Simulation summary

Q: What does G0W0@r2SCAN give for LiBeP (P4/nmm, No. 129) (start: r²SCAN, carriers: holes)?
A: The single-shot GW effective mass of holes in the lightest direction is 0.31 m₀, the mh* (G0W0, heaviest direction) is 0.97 m₀, the assured G0W0 hole DOS effective mass is 1.41 m₀, the Nv*K* (holes, G_0W_0) is 8.2 and the assured hole complexity factor (G0W0) is 6.5.

Task: estimate the r2SCAN meta-GGA result for the (101) surface of Cu2ZnSiSe2S2 (P1).
Answer: surface energy 0.45 J/m2